vdW-DF3-opt2 run on Hf2Ti4In2C (1 0 1) (I4/mmm), 14.7 Å film finished: computed bandgap energy = 0.0 eV
HISS run on PtPd8Sn2 (Immm) finished: computed bandgap energy = 0.0 eV
HSE06+D3(BJ) run on Ni2CuS6 (C2/m) finished: computed bandgap energy = 0.0 eV
r2SCAN run on Zr3GeSi (Cmmm) finished: computed bandgap energy = 0.0 eV
HSE06 run on TlO4Br (0 0 1) (Pnma), 7.6 Å film finished: computed bandgap energy = 4.9 eV
HSE12s run on Au4Ag4Sn (1 1 0) (I4/mmm), 18.9 Å film finished: computed bandgap energy = 0.0 eV
PBEsol+DMFT run on CoAu2AgIn (11-20) (P3m1), 8.7 Å film finished: computed bandgap energy = 0.0 eV
PBEsol run on FeNi6 (I4/mmm), (100) surface, 3.7 Å film finished: computed bandgap energy = 0.0 eV
HSE06 run on RuPtZnAl (1 1 0) (F-43m), 12.7 Å film finished: computed bandgap energy = 0.0 eV
HSE06 run on BaBi3 (3 1 1) (Pm-3m), 7.6 Å film finished: computed bandgap energy = 0.0 eV
r2SCAN run on In2Sn2BiSb (Pm) finished: computed bandgap energy = 0.0 eV
r2SCAN+D3(BJ)+SOC run on ZrTa5Mo6 (Immm) finished: computed bandgap energy = 0.0 eV
HSEsol run on CsK2Sb (Fm-3m), (110) surface, 6.0 Å film finished: computed bandgap energy = 0.6 eV [lab value: CsK2Sb (cubic, AlCu2Mn type, Fm-3m): band gap = 1.0 eV (p-type)]
PBEsol run on SnSeTe (Pnma), (010) surface, 4.0 Å film finished: computed bandgap energy = 0.0 eV
HSE06 run on Cs2CuAuBr6 (1 0 0) (I4/mmm), 11.3 Å film finished: computed bandgap energy = 1.5 eV
optPBE-vdW run on La2BiTe (I41/amd) finished: computed bandgap energy = 0.0 eV
HISS run on Ti4AlC2S (11-20) (P-6m2), 4.7 Å film finished: computed bandgap energy = 0.0 eV
sX-LDA run on Ge3Si (0 1 0) (P21/m), 11.8 Å film, hydrogen-capped finished: computed bandgap energy = 1.1 eV
HSE06 run on Ti2NbWCu2 (P4mm) finished: computed bandgap energy = 0.0 eV
HSE06 run on Zn4SSe2Te (11-20) (R3m), 8.0 Å film finished: computed bandgap energy = 2.7 eV
HISS+SOC run on TaRh2Zn (1 0 0) (I4/mmm), 10.2 Å film finished: computed bandgap energy = 0.0 eV
HSE06 run on Sr2Ca2In2N (1 1 0) (I41/amd), 5.5 Å film finished: computed bandgap energy = 0.0 eV
mTASK run on disilver trioxide (Ag2O3) (Fdd2) finished: computed bandgap energy = 1.2 eV
LDA run on TiFeSi (Pnma) finished: computed bandgap energy = 0.0 eV